| Formula | Space group | Functional | Formation energy from the elements [eV per atom] |
|---|---|---|---|
| Sc7O8 | Fm-3m, No. 225 | DFT-PBEsol | -3.23 |